First-principles data

monoclinic HfO2, tungsten atom occupying a hafnium lattice site, charge -2, spin 1, about C1 symmetry, nucleus: O with 3 Hf at 2.06 to 2.13 Å, 2.8 Å from the atom with the most spin by HSE (remark: this charge is never the stable one) -> isotropic ¹⁷O hyperfine constant A_iso -12.4 MHz, ¹⁷O dipolar hyperfine coupling T (A∥ = a_iso + 2T) -1.24 MHz, nuclear quadrupole coupling constant of ¹⁷O 0.97 MHz, EFG asymmetry (V_xx − V_yy)/V_zz 0.59, Voronoi atomic spin population ρ 0.034 electrons, l = 0 projected spin population in the atom's PAW sphere 0.003 electrons
corundum (Al2O3), fluorine atom occupying an oxygen lattice site, charge 0, spin 1/2, about C2 symmetry, nucleus: O with 4 Al at 1.87 to 1.99 Å, 1.89 Å from the atom with the most spin, mean of 2 alike by r²SCAN on HSE06 geometries (remark: this charge is never the stable one; in a test radical the isotropic part was over 25% off the all-electron value) -> isotropic ¹⁷O hyperfine constant A_iso -51.7 MHz, ¹⁷O dipolar hyperfine coupling T (A∥ = a_iso + 2T) -2.40 MHz
MgO in No. 225, vacant magnesium site, charge +1, spin 3/2, about C2v symmetry, nucleus: O with 6 Mg at 2.07 to 2.14 Å, 2.94 Å from the atom with the most spin, mean of 8 alike by HSE (remark: HSE06, which gave the structure, may spread the hole too far) -> isotropic ¹⁷O hyperfine constant A_iso -0.67 MHz, ¹⁷O dipolar hyperfine coupling T (A∥ = a_iso + 2T) -1.74 MHz, nuclear quadrupole coupling constant of ¹⁷O -0.70 MHz, EFG asymmetry (V_xx − V_yy)/V_zz 0.58, Voronoi atomic spin population ρ 0.028 electrons, l = 0 projected spin population in the atom's PAW sphere 0.001 electrons
monoclinic ZrO2, zirconium–oxygen divacancy, charge -1, spin 1/2, on the O site with 3 Zr at a mean 2.09 Å, about C1 symmetry, nucleus: O with 3 Zr at 2.06 to 2.17 Å, 2.6 Å from the atom with the most spin by r²SCAN on HSE06 geometries (remark: this charge is never the stable one; in a test radical the isotropic part was over 25% off the all-electron value) -> isotropic ¹⁷O hyperfine constant A_iso -13.7 MHz, ¹⁷O dipolar hyperfine coupling T (A∥ = a_iso + 2T) -9.18 MHz
hexagonal La2O3 in No. 164, vacant lanthanum site, charge 0, spin 1/2, about C1 symmetry, nucleus: O with 4 La at 2.37 to 2.49 Å, 3.76 Å from the atom with the most spin by HSE (remark: a lower, rearranged state exists; the state is in doubt) -> isotropic ¹⁷O hyperfine constant A_iso -2.41 MHz, ¹⁷O dipolar hyperfine coupling T (A∥ = a_iso + 2T) -2.41 MHz, nuclear quadrupole coupling constant of ¹⁷O -0.86 MHz, EFG asymmetry (V_xx − V_yy)/V_zz 0.10, Voronoi atomic spin population ρ 0.013 electrons, site-projected net spin of p character (PAW sphere) 0.012 electrons
alpha-quartz SiO2 in P3221, C on Si's site next to Ge on Si's site, charge -1, spin 1/2, about C1 symmetry, nucleus: O with 1 Si at 1.60 Å and 1 Ge at 1.90 Å, 1.9 Å from the atom with the most spin by HSE (remark: this charge is never the stable one) -> isotropic ¹⁷O hyperfine constant A_iso -115 MHz, ¹⁷O dipolar hyperfine coupling T (A∥ = a_iso + 2T) -30.3 MHz, Voronoi atomic spin population ρ 0.181 electrons, l = 0 projected spin population in the atom's PAW sphere 0.014 electrons, site-projected net spin of p character (PAW sphere) 0.145 electrons
InGaZnO4 in No. 10, complex formed by an interstitial hydrogen atom and a vacant zinc site, Ga and Zn ordered in rows, charge 0, spin 1/2, about C1 symmetry, nucleus: O with 1 Ga at 1.94 Å and 3 In at 2.21 to 2.23 Å, 2.67 Å from the atom with the most spin by HSE (remark: this charge is never the stable one) -> isotropic ¹⁷O hyperfine constant A_iso -5.71 MHz, ¹⁷O dipolar hyperfine coupling T (A∥ = a_iso + 2T) -7.20 MHz, nuclear quadrupole coupling constant of ¹⁷O -1.56 MHz, EFG asymmetry (V_xx − V_yy)/V_zz 0.70, Voronoi atomic spin population ρ 0.038 electrons, l = 0 projected spin population in the atom's PAW sphere 0.001 electrons
cassiterite (SnO2), nitrogen atom occupying an oxygen lattice site, charge +1, spin 1, about Cs symmetry, nucleus: O with 3 Sn at 2.07 to 2.08 Å, 2.73 Å from the atom with the most spin, mean of 2 alike by HSE (remark: this charge is never the stable one) -> isotropic ¹⁷O hyperfine constant A_iso -4.96 MHz, ¹⁷O dipolar hyperfine coupling T (A∥ = a_iso + 2T) -5.73 MHz, nuclear quadrupole coupling constant of ¹⁷O 5.84 MHz, EFG asymmetry (V_xx − V_yy)/V_zz 0.08, Voronoi atomic spin population ρ 0.059 electrons, l = 0 projected spin population in the atom's PAW sphere 0.002 electrons
bixbyite In2O3 in No. 206, vacant indium site, charge 0, spin 1/2, on the In site with 6 O at a mean 2.19 Å, about C2 symmetry, nucleus: O with 4 In at 2.16 to 2.23 Å, 2.78 Å from the atom with the most spin, mean of 2 alike by DD-PBE0 on HSE06 geometries -> isotropic ¹⁷O hyperfine constant A_iso -4.67 MHz, ¹⁷O dipolar hyperfine coupling T (A∥ = a_iso + 2T) -3.23 MHz, nuclear quadrupole coupling constant of ¹⁷O -1.14 MHz, Voronoi atomic spin population ρ 0.017 electrons
alpha-quartz GeO2, vacant germanium site, charge -1, spin 1/2, about C1 symmetry, nucleus: O with 2 Ge at 1.74 to 1.75 Å, 2.87 Å from the atom with the most spin by DD-PBE0 on HSE06 geometries (remark: this charge is never the stable one) -> isotropic ¹⁷O hyperfine constant A_iso -10.6 MHz, ¹⁷O dipolar hyperfine coupling T (A∥ = a_iso + 2T) -2.56 MHz, nuclear quadrupole coupling constant of ¹⁷O -7.70 MHz, Voronoi atomic spin population ρ 0.014 electrons
hafnon (HfSiO4), interstitial hydrogen atom, charge 0, spin 1/2, about C2 symmetry, nucleus: O with 1 Si at 1.64 Å and 2 Hf at 2.14 to 2.21 Å, 2.04 Å from the atom with the most spin, mean of 2 alike by PBEsol on HSE06 geometries (remark: this charge is never the stable one) -> isotropic ¹⁷O hyperfine constant A_iso -39.6 MHz, ¹⁷O dipolar hyperfine coupling T (A∥ = a_iso + 2T) -10.6 MHz, Voronoi atomic spin population ρ 0.064 electrons
wurtzite ZnO in P63mc, N on O's site, charge +1, spin 1, about C1 symmetry, nucleus: O with 4 Zn at 1.92 to 2.00 Å, 3.18 Å from the atom with the most spin by r²SCAN on HSE06 geometries (remark: this charge is never the stable one; in a test radical the isotropic part was over 25% off the all-electron value) -> isotropic ¹⁷O hyperfine constant A_iso -4.38 MHz, ¹⁷O dipolar hyperfine coupling T (A∥ = a_iso + 2T) -4.58 MHz
zircon-type ZrSiO4, vacant silicon site, charge -3, spin 1/2, about Cs symmetry, nucleus: O with 1 Si at 1.62 Å and 2 Zr at 2.27 to 2.28 Å, 2.23 Å from the atom with the most spin by HSE (remark: this charge is never the stable one) -> isotropic ¹⁷O hyperfine constant A_iso -76.2 MHz, ¹⁷O dipolar hyperfine coupling T (A∥ = a_iso + 2T) -13.2 MHz, nuclear quadrupole coupling constant of ¹⁷O -3.81 MHz, EFG asymmetry (V_xx − V_yy)/V_zz 0.85, Voronoi atomic spin population ρ 0.079 electrons, l = 0 projected spin population in the atom's PAW sphere 0.009 electrons
rutile (TiO2), magnesium atom occupying a titanium lattice site, charge -1, spin 1/2, about Cs symmetry, nucleus: O with 1 Mg at 2.08 Å and 2 Ti at 2.08 to 2.10 Å, with the most spin by PBEsol on HSE06 geometries (remark: this charge is never the stable one) -> isotropic ¹⁷O hyperfine constant A_iso -21.0 MHz, ¹⁷O dipolar hyperfine coupling T (A∥ = a_iso + 2T) -82.6 MHz, nuclear quadrupole coupling constant of ¹⁷O -8.32 MHz, Voronoi atomic spin population ρ 0.576 electrons
HfZrO4 in No. 7, complex formed by interstitial oxygen and interstitial oxygen, polar orthorhombic phase, Hf and Zr in alternate (001) planes, charge +1, spin 1/2, about C1 symmetry, nucleus: O with 1 O at 1.32 Å, 2 Hf at 2.15 to 2.20 Å and 1 Zr at 2.82 Å, part of the defect, 1.32 Å from the atom with the most spin by r²SCAN on HSE06 geometries (remark: this charge is never the stable one; in a test radical the isotropic part was over 25% off the all-electron value) -> isotropic ¹⁷O hyperfine constant A_iso -37.2 MHz, ¹⁷O dipolar hyperfine coupling T (A∥ = a_iso + 2T) -50.9 MHz
3C-SiC in No. 216, complex formed by a vacant carbon site and an oxygen atom occupying a carbon lattice site, 3C polytype, charge +1, spin 1/2, about Cs symmetry, nucleus: O with 3 Si at 1.84 to 1.85 Å, part of the defect, 3.72 Å from the atom with the most spin by PBEsol on HSE06 geometries -> isotropic ¹⁷O hyperfine constant A_iso 2.67 MHz, ¹⁷O dipolar hyperfine coupling T (A∥ = a_iso + 2T) 0.08 MHz, nuclear quadrupole coupling constant of ¹⁷O 6.12 MHz, Voronoi atomic spin population ρ -0.001 electrons